- a-InGaO (In:Ga = 2:1), In atom (with a share of the trapped electrons; neighbours O at 2.17, 2.21, 2.23, 2.34 and 2.37 Å; nearest metal Ga at 3.08 Å; 1.86 Å from the defect) at an O vacancy (charge 0; the missing O was bonded to 2 In and 1 Ga; nearest metals Ga at 1.5 Å, In at 1.9 Å, In at 2.4 Å, In at 3.2 Å and Ga at 3.3 Å): HSE06 on r2SCAN geometries (remark: such values missed their lab check, which had only other elements; a learned potential made the glass) quadrupole coupling C_Q of ¹¹⁵In 118 MHz, field-gradient asymmetry η 0.42
- reaction AlH(N(CH3)3)* → AlH* + N(CH3)3* on Al/Cu-terminated η2-CuAl(001) (axes b < c < a): rev-vdW-DF2 (remark: this method missed its lab check) activation barrier from the adsorbed reactant 0.71 eV
- bare Si(100), with buckled dimers (p(2×2)), one impact of a neutral 50 eV Ne atom, incident along the normal, aimed at a point 0.1 Å from the highest Si atom, on a line that passes 0.10 Å from Si at the top and 1.82 Å from Si 1.4 Å below the top, slab at 0 K, at the moment of the greatest force on the projectile: r²SCAN (remark: not checked against measurements; the pseudopotentials make the closest collision's repulsion too low; one trajectory, not a mean) potential energy (relative to the slab at rest and the projectile far away) 27.76 eV
- ZnGaInO4, recoiling O atom, layered Ga/Zn-ordered phase, axes b < a < c, first shell 2 Ga and 2 Zn, N = 182, 0 K, initial velocity along [0.39 -1 -0.17], 62° from the nearest neighbour bond, O atom 4.2 Å along the track at 0.5 Å impact parameter, one trajectory, recoil energy 14.3 eV: r²SCAN (remark: not checked against measurements; may be off, as a trajectory didn't conserve energy well; may depend on the k-points and the cell's size) potential energy over the perfect crystal's (at the trajectory's highest frame) 11.36 eV
- amorphous In-Ga-Zn oxide (In:Ga:Zn = 3:2:1), O atom (neighbours Ga at 1.87 Å (which has 4 O), Ga at 1.93 Å (4 O), In at 2.13 Å (6 O); 1.46 Å from the defect) at an O vacancy (charge +2; the missing O was bonded to 1 In and 2 Ga; nearest metals Ga at 1.7 Å, In at 2.4 Å, Ga at 2.9 Å, Ga at 3.0 Å and In at 3.4 Å), 1 eV broadening, energy scale calibrated to ZnO's measured peak: r2SCAN with half a core hole (remark: such values missed their lab check; a learned potential made the glass; includes a lasting rearrangement of the glass) onset of the O K-edge absorption (where the cross-section reaches 0.25 Mb) 532.23 eV, centroid of the O K-edge absorption (over 528 to 548 eV) 538.56 eV, peak energy of the O K-edge absorption (the only peak) 534.9 eV
- reaction Ru(CH3)Cp(CO)2* → RuCp(CO)2* + CH3* on Ru(0001) precovered with 7.5 NH per nm², simulation cell of 1.59 nm² in the surface plane: harmonic transition-state theory on r2SCAN+rVV10//rev-vdW-DF2 (remark: the same calculation in rev-vdW-DF2 missed its lab check on clean surfaces' barriers; the layer has a lower arrangement that the search missed; may be too fast, as any rise to the separated fragments isn't counted) log10 of the forward rate constant in s⁻¹ (200 °C) 1.7, log10 of the forward rate constant in s⁻¹ (300 °C) 3.7, log10 of the forward rate constant in s⁻¹ (400 °C) 5.1, log10 of the reaction probability per collision from the gas (300 °C, if the layer doesn't block it) 0.0
- uncovered (111) face of aluminum, F atom (in F3S, which has no bond to the surface; bonded to S; F-S 1.68 Å) of reacted SF6 (split into F3S (with no bond to the surface) and 3 × F (on Al)), coverage 0.91 × 10¹⁴ cm⁻²: RPBE ΔSCF on r2SCAN+rVV10 geometries (remark: not checked against measurements; other products may be lower; a charge-transfer final state, so the main line may lie higher) core-level F 1s binding-energy shift (relative to F bonded to S in gaseous SF6, after adding the adsorbate-free surface's work function) -6.53 eV
- hexagonal La2O3 (P-3m1), vanadium (V, which isn't a vacancy) on La's site, net spin 1 μB at charge +1 and 2 μB at charge 0: DD-r2SCAN (remark: the host also self-traps holes; such values missed their lab check) emission width at 0 K (hole capture at charge 0) 0.57 eV
- amorphous HfO2 on amorphous InGaZnO4, O atom (bonded to 1 H at 1.00 Å and 3 Hf at 2.15 to 2.29 Å; bonded to the added H; 3.5 Å into the amorphous HfO2 from the interface) at an O vacancy with added H (charge +3; 2.7 Å into the amorphous HfO2 from the interface) in a stack: HSE (remark: one small model of the interface; includes a wider rearrangement of the stack; atoms move off their sites; the passivant doesn't stay bonded at the defect) intrinsic-atomic-orbital (IAO) charge of O (ground state) -0.74 e
- baddeleyite (ZrO2), nitrogen substituting for oxygen complexed with silicon substituting for zirconium (N_O–Si_Zr), charge 0, spin 1/2, on the O site with 4 Zr at a mean 2.21 Å, about C1 symmetry, nucleus: O with 3 Zr at 2.07 to 2.17 Å, 2.41 Å from the atom with the most spin: r2SCAN on HSE06 geometries (remark: this charge is never the stable one) quadrupole coupling eQVzz/h of ¹⁷O -1.08 MHz, net spin on the atom (in its Voronoi cell) 0.145 electrons
- diffusion of the pair of substitutional Mn and a vacancy on Ru sites in bulk CsCl-type RuAl: GGA-PBEsol (remark: not checked against measurements) migration barrier 2.42 eV
- layered hexagonal Al0.67Sc0.33N co-doped with 4.17 cat% Ca and 4.17 cat% Ti, held flat, zero external stress, random alloy modelled by one Al28Sc16Ti2Ca2N48 SQS: r²SCAN (remark: not checked against measurements) lattice constant a 3.477 Å, lattice constant c 4.309 Å
- C (Fd-3m), interstitial N at the 30° Shockley partial, Burgers vector 1/6⟨112⟩, line along ⟨110⟩, glide plane (111), core structure: glide set, with its core atoms paired along the line, one defect per 10.1 Å of line: dielectric-dependent r2SCAN hybrid on r2SCAN geometries (remark: the same calculation in r2SCAN missed its lab check in Si) binding energy to the dislocation (positive if they attract, charge 0) 4.43 eV
- uncovered (111) face of rhodium, band of the symmetric Rh-C stretch of C bonded to O and three Rh (mixed with the skeletal bend at Rh bonded to C and 9 Rh; motion of the slab's own bonds; one mode per cell) at the reacting site after the step CoCp(CO)2 → Co(C5H5)(CO)* + CO*, lateral cell size 1.0 nm²: GGA-PBEsol (remark: the product may have lower forms) mean length of the stretching bonds 2.053 Å
- a-InZnO (In:Zn = 1:2), O atom (bonded to 3 In and 1 Zn at 2.03 to 2.24 Å), melt-quench model no. 3, without defects: HSE06 on r2SCAN geometries (remark: such values missed their lab check; a learned potential made the glass) quadrupole coupling C_Q of ¹⁷O -2.81 MHz
- unmodified β-Mo2N(001) surface, etch step *NH + HF(g) → F (on 1 Mo) + *NH-H (HF splitting its H-F bond; once the site has reacted with 1 HF), lateral cell area of 1.44 nm²: r2SCAN+rVV10 (remark: not checked against measurements; a higher saddle may lie on the way; r2SCAN+rVV10's magnetism here may be an artefact; the saddle covers only a later part of the step; the saddle covers only part of the step; the surface is metastable, as it has a lower form) reverse barrier 1.43 eV
- cubic BAs, antisite arsenic on the boron sublattice complexed with hydrogen at an interstitial site (As_B–H_i), q = -1, C3v: PBEsol at r2SCAN's lattice bond length H-As (at the defect, 64-site cell, one k-point) 1.632 Å
- rock-salt MgO, palladium substituting for magnesium (Pd_Mg), charge 0, spin 1, about Oh symmetry, nucleus: Mg with 6 O at 2.10 to 2.11 Å, 2.98 Å from the atom with the most spin, mean of 12 alike: r2SCAN on HSE06 geometries quadrupole coupling eQVzz/h of ²⁵Mg 1.40 MHz, net spin on the atom (in its Voronoi cell) -0.003 electrons
- amorphous Ta3N5, one He atom, at one cell's bottleneck, in a ring of 4 Ta and 4 N atoms, centred 1.82 Å from the nearest atom of the undisturbed glass, closest contact He to N 2.04 Å: r2SCAN on r2SCAN+rVV10 geometries (remark: not checked against measurements; a learned potential made the glass) barrier to permeation (highest point of the easiest path through the glass, relative to the free gas) 1.81 eV, barrier to diffusion (highest point of the easiest path through the glass, relative to the lowest site) 1.51 eV
- uncovered (0001) face of cobalt, band of the symmetric Co-F stretch of F bonded to three Co (one mode per cell) at the reacting site after the step MoF6 → MoF5* + F*, lateral cell size 0.8 nm²: r2SCAN+rVV10 (remark: the product may have lower forms) mean length of the stretching bonds 2.018 Å, Cartesian force constant between the bond's two atoms (along the bond) 5.0 eV/Å²
- gaseous SbCl3(PMe3), name: trichloro(trimethylphosphine)antimony: binary-encounter-Bethe (BEB) theory on G0W0 levels//ωB97X-D3(BJ) (remark: not checked against measurements) electron-impact ionization rate coefficient (Maxwellian electrons, kT = 2 eV) 9.1e-16 m³/s, electron-impact ionization rate coefficient (Maxwellian electrons, kT = 3 eV) 7.2e-15 m³/s, electron-impact ionization rate coefficient (Maxwellian electrons, kT = 5 eV) 4.5e-14 m³/s, electron-impact ionization rate coefficient (Maxwellian electrons, kT = 10 eV) 2.2e-13 m³/s
- third transition state in the aqueous cleavage of the Ge-Ge bond of GeH3-GeH3 (a cluster model of germanium) by F⁻ with NH4⁺, 3 further explicit waters, etchant at 1 mol/L, its parts already together, direct path with no adduct; at this point: H transfer: ωB97M-V/SMD//B3LYP-D4 intrinsic atomic orbital charge on the central Ge 0.82 e, intrinsic atomic orbital charge on the leaving Ge -0.11 e
- clean (110)-oriented GaAs surface, O atom (bonded to Ru) of intact adsorbed RuO4, coverage 0.74 × 10¹⁴ cm⁻²: r2SCAN ΔSCF on r2SCAN+rVV10 geometries (remark: not checked against measurements; partly dissociated, with a bond stretched by over 18%; a bond of the surface opens; less sure, as electrons probably drifted into a level that the hole pulls down) core-level O 1s binding-energy shift (relative to O bonded to Ru in gaseous RuO4) -3.82 eV, final-state (screening) part of the O 1s shift (relative to O bonded to Ru in gaseous RuO4) -3.21 eV
- holmium-doped tetragonal HfO2 (space group P42/nmc) with Ho on 6.25% of its cation sites and compensating vacancies on 1.56% of its O sites, zero external stress, random alloy modelled by one Hf30Ho2O63 SQS: HSE (remark: the same calculation in r2SCAN+rVV10 missed its lab check; the tetragonal cell is distorted, and is tetragonal only on average; linear only in small fields; functionals disagree widely) mean static permittivity (at fixed strain) 37.4, lowest principal static permittivity (at fixed strain) 20.6, middle principal static permittivity (at fixed strain) 38.9, highest principal static permittivity (at fixed strain) 52.7
- NbBr5* → NbBr4* + Br* on Cl-precovered, Si-terminated NbSi2(10-12) (7.8 Cl/nm²), simulation cell of 1.53 nm² in the surface plane: optB88-vdW//rev-vdW-DF2 (remark: the same calculation in rev-vdW-DF2 missed its lab check on clean surfaces' barriers; the surface itself rearranges; an adsorbed state may be short-lived; the layer has a lower arrangement that the search missed; the layer rearranges into a higher form than its reference, and a lower one may exist) activation barrier from the adsorbed reactant 0.59 eV
- dissociation of adsorbed H2 into 2 adsorbed H atoms on Mo(321) at an O precoverage of 10.8 nm⁻², simulation cell of 1.11 nm² in the surface plane: harmonic transition-state theory on RPBE//rev-vdW-DF2 log10 of the forward rate constant in s⁻¹ (200 °C) 11.3, log10 of the forward rate constant in s⁻¹ (300 °C) 11.5, log10 of the forward rate constant in s⁻¹ (400 °C) 11.7, log10 of the reaction probability per collision from the gas (300 °C, if the layer doesn't block it) -2.8
- shorted FeCAP made of (001)-oriented Pca21 ZrO2 and (0001)-oriented, nitrogen-terminated MoN electrodes, thickness 8 cation planes, NiAs-structured MoN strained in plane to the ferroelectric, atomically sharp interfaces, monodomain, polarization with respect to the cubic fluorite phase: TASK on r2SCAN+rVV10 geometries (remark: not checked against measurements; the electrode is strained by up to 7.6%; an electrode reconstructed) out-of-plane electric field in the film (negative if it opposes the polarization) 11.2 MV/cm
- gas-phase ligand exchange Ta((CH3)3CN)(N(CH3)2)3 + AlH(CH3)2 → TaH((CH3)3CN)(N(CH3)2)2 + Al(N(CH3)2)(CH3)2: ωB97X-D3(BJ) Ta-N distance (reacting bond in the first reactant) 2.00 Å, Ta-N Mayer bond order (reacting bond in the first reactant) 1.06, Hirshfeld charge on the Ta in the first reactant 0.67 e, Al-H distance (reacting bond in the second reactant) 1.59 Å, Al-H Mayer bond order (reacting bond in the second reactant) 0.94, Hirshfeld charge on the Al in the second reactant 0.55 e
- TaP (I41md), free-standing 0.57 nm thick (001) film, 4 atomic planes, different top and bottom terminations (top: Ta), ordered array of 9 H adatoms per nm² on the upper surface, at 300 K, current flow in the poorer-conducting in-plane ⟨100⟩ direction: PBEsol + non-self-consistent spin-orbit coupling on rescaled r2SCAN geometries (remark: not checked against measurements; the relaxation wasn't fully converged; functionals differ widely on its moments) ballistic conductance per width (Fermi level shifted by -0.2 eV) 3.55 G₀/nm, ballistic conductance per width (Fermi level shifted by -0.1 eV) 2.88 G₀/nm, ballistic conductance per width (Fermi level shifted by +0.1 eV) 3.43 G₀/nm, ballistic conductance per width (Fermi level shifted by +0.2 eV) 2.20 G₀/nm
- amorphous In-Ga-Zn oxide (In:Ga:Zn = 2:1:3), O atom (bonded to 2 In and 2 Zn; 3.76 Å from the defect) at an O vacancy (charge +2; the missing O was bonded to 1 In, 1 Ga and 2 Zn; nearest metals Zn at 2.2 Å, Ga at 2.3 Å, Zn at 2.4 Å, In at 2.6 Å and Zn at 3.4 Å): r²SCAN (remark: not checked against measurements; a learned potential made the glass; without the cell's charged background, about 0.2 eV higher per unit of positive charge; with the core hole its sign may differ) initial-state O 1s binding-energy shift (relative to its element's mean in the defect-free film) 0.10 eV, initial-state O 1s binding-energy shift (relative to the same atom without the defect) 0.11 eV
- IrSi (Pnma), structure type MnP, b < a < c, shear plane (001), shear direction [010], all other σij = 0: RPBE true shear stress (at 1.4% shear strain) 1.61 GPa, true shear stress (at 3.5% shear strain) 4.01 GPa, true shear stress (at 7% shear strain) 7.89 GPa, true shear stress (at 10.5% shear strain) 11.4 GPa, true shear stress (at 12.2% shear strain) 12.6 GPa, true shear stress (at 13.1% shear strain) 12.4 GPa
- monoclinic HfO2, nitrogen substituting for oxygen complexed with scandium substituting for hafnium (N_O–Sc_Hf), charge-state-specific ground-state geometry: HSE (remark: the spin is unsure; not checked against measurements) transition level above valence band (+2/+1) 1.66 eV, pressure coefficient of the transition level's height above the valence band (+2/+1) -1 meV/GPa, pressure coefficient of the transition level's depth below the conduction band (+2/+1) 2 meV/GPa